Calculated properties

[r2SCAN] Li2Pt (P6/mmm), (11-20) surface, 10.4 Å film (remark: doubtful: it includes the strain energy of another functional's geometry): E_surf = 0.95 J/m²
[PBEsol] NiCu intermetallic (P4/nmm, No. 129), (110) slab, 7.0 Å thick: average nearest-neighbor distance = 2.409 Å, vertical distance between the film's topmost and bottommost nuclei = 5.284 Å, separation of the closest pair of atoms = 2.363 Å
[SCAN] Zn2Te3O8 (001) (C2/c, No. 15), 17.3 Å thick (remark: doubtful: it includes the strain energy of another functional's geometry): E_surf = 0.42 J/m²
[PBE] tin antimonide Sn5Sb (Cm, No. 8), (010) slab, 9.1 Å thick: E_surf = 0.36 J/m²
[PBEsol] BaSrHfTiO6 (Pmmm): volumetric mass density = 6.919 g cm⁻³, average nearest-neighbor distance = 2.156 Å, a = 4.052 Å, unit-cell edge length b = 5.692 Å, unit cell dimension c = 5.695 Å, avg. distance from Ti to its 6 NNs = 1.982 Å
[PBEsol] alpha-zirconium monosilicide (100) (Pnma, No. 62), 13.9 Å thick: E_surf = 2.59 J/m²
[PBE0@PBE] BaNCSCl (P2_1/m, No. 11): computed Eg (direct) = 6.012 eV
[LDA] Janus PtSSe (remark: doubtful): density of states within about 0.2 eV of the Fermi energy = 0.177 states/eV per atom
[PET-OMAD-S (machine-learned potential)] cadmium mercury telluride Cd3HgTe4 (P-43m, No. 215): arithmetic mean of the Voigt and Reuss shear moduli = 12.40 GPa, VRH Young's modulus = 33.73 GPa, formation energy referenced to the F-43m phases of HgTe and CdTe = 2.424 meV per atom, ν_VRH = 0.360, longitudinal wave velocity of the polycrystalline aggregate = 2.990 km/s, transverse sound velocity vt of the polycrystalline aggregate = 1.399 km/s
[LDA] Pb4SSe3 (R-3m, No. 166), Sb incorporated on the Se sublattice (site 1 of 2), 1 in every 12 substituted: computed energy separation between the highest filled and lowest empty states = 0.000 eV
[HSE06@PBE] CsRbAgInCl6 (F-43m, No. 216): computed energy gap = 2.33 eV
[PBEsol] MgZn4O5 (Imm2), Fe substituting for Zn (site 2 of 2), 25% Fe (remark: doubtful: the moment doesn't fit the electron count, so bands are partly filled on this k-mesh): total magnetization of the cell = 4.16 μB, maximum local spin moment = 3.544 μB
[rev-vdW-DF2] Cr (Im-3m), (001) surface, 9.9 Å film (remark: doubtful): computed energy gap = 0.00 eV; vs experiment: bulk Cr (bcc, Im-3m): band gap = 0 eV (a metal, no gap)
[r²SCAN+D3(BJ)] Al3Ga3AsP5 (Cm, No. 8) (remark: doubtful: it includes the strain energy of another functional's geometry): E_form = -0.60 eV per atom
[PBEsol] Pt (Fm-3m) (remark: doubtful): density of states within about 0.4 eV of the Fermi energy = 1.485 states/eV per atom
[PBE+D3(BJ)] Be5O4S (R3m, No. 160), As incorporated on the S sublattice, 1 in every 4 substituted (remark: doubtful: it includes the strain energy of another functional's geometry): energy of substitution = 2.86 eV